MS-PBEl gives CoN in Fm-3m, cubic a V/N of 8.0 A^3/atom.

DFT-r2SCAN predicts that CuCo4Ti in F-43m, cubic (remark: doubtful) has a net magnetization of 0.93 μ_B/atom.

DFT-HSE06 predicts that AgNi2IO6 in R3 (remark: not the ground state) has a largest local magnetic moment (spin contribution) of 1.777 μ_B.

DFT-PBEsol predicts that CsHgScCl6 in P312 has a K0 of 16 GPa.

Experimentally, SiO2 (P42/mnm) has a refractive index of 1.799 (stishovite, at 589 nm, single value) and a size of the birefringence of 0.027 (stishovite, at 589 nm). Experimentally, SiO2 (phase not stated) has an electronic permittivity of 2.3 (square of refractive index). PBEsol+D3(BJ) predicts that stishovite (SiO2) in P42/mnm has an average ε∞ of 3.482, a directionally averaged long-wavelength refractive index of 1.866 and a refractive index difference ne − no of 0.049.

DFT-r2SCAN gives Zn2HgBe2Se5 in R3m, rhombohedral (uniaxially strained by -1.5% along [11-20]) a V/N of 21.6 A^3/atom.

DFT-HSE06 predicts that SnHfZn3O7 in I4mm, tetragonal has a calculated energy band gap of 0.00 eV.

DFT-r2SCAN gives Co2YAs2 in I4/mmm, tetragonal an elastic stiffness constant C13 of 92.34 GPa, an elastic stiffness constant C33 of 196.6 GPa, an elastic stiffness constant C44 of 79.04 GPa, a largest local magnetic moment (spin contribution) of 0.932 μ_B, an orbital magnetic moment of the most magnetic element of 0.040 μ_B and a Poisson's ratio from the Hill-averaged bulk and shear moduli of 0.267.

DD-r2SCANH gives Si2H7NS in Cc, monoclinic (+0.75% biaxial strain parallel to (001)) a calculated energy band gap of 5.21 eV.

DFT-PBEsol gives Mg4P2BrCl in I-4, tetragonal a V/N of 25.8 A^3/atom.

HSE12s gives Pt2Mg in Fd-3m, cubic a calculated energy band gap of 0.00 eV.

DFT-PBEsol predicts that Mo4Al3 in Fmmm has a K0 of 199 GPa.

EAM (force field) gives AuCo2Zr2 in Immm, orthorhombic (remark: doubtful: it relaxed to a cell whose proportions differ from the given one's by over 8%; without LO-TO splitting) a highest-frequency Γ mode without LO–TO splitting of 283 1/cm.

G0W0+BSE gives BaGe2O3 in C2/c, monoclinic (under an applied pressure of 2 GPa) a reflectance at 589 nm of 16.45 % and a refractive index n (λ = 589 nm) of 2.364.

DFT (LDA) gives AlAgSTe in I2_12_12_1, orthorhombic (remark: doubtful: it includes the strain energy of another functional's geometry) a formation energy from the elements of -0.52 eV atom⁻¹.

DFT (LDA) predicts that W2S in C2/m, monoclinic (cell parameters taken from W2Se) has a density of electronic states g(E) within roughly 0.4 eV on either side of the Fermi level of 0.609 states/eV per atom.

rVV10 predicts that C4H5NO4S in P-1, triclinic has a formation energy from the elements of -0.53 eV atom⁻¹.

optB88-vdW gives Sn7Ge4Pb in P3m1, trigonal a density of electronic states g(E) within roughly 0.4 eV on either side of the Fermi level of 0.125 states/eV per atom.

DFT (LDA) gives Cu5NiRh4 in P3m1, trigonal a density of electronic states g(E) within roughly 0.2 eV on either side of the Fermi level of 1.054 states/eV per atom, a near-EF spin polarization of -11.59 % and a largest local magnetic moment (spin contribution) of 0.553 μ_B.

PET-OMat-S (machine-learned potential) predicts that Cd2PdK2Cl8 in C2/m, monoclinic has a lowest optical phonon frequency at Γ (imaginary shown as negative) of -55.30 1/cm.

DFT-PBEsol predicts that ZrGa12 in Fm-3m has a formation energy from the elements of 0.29 eV atom⁻¹.

rigid-ion Morse (force field) predicts that CaSrO2 in R-3m, rhombohedral (-1% biaxial strain parallel to (0001)) has a ΔE vs. the undeformed cell of 1.359 meV per atom and a mean in-plane stress (negative in compression) of -1.474 GPa.

DFT-PBEsol predicts that TaVGe in I4/mmm, tetragonal (remark: without LO-TO splitting) has a highest-frequency Γ mode without LO–TO splitting of 274 1/cm.

MACE-MPA-0 (machine-learned potential) predicts that CrGeAl2 in I4/mmm has a V/N of 14.2 A^3/atom.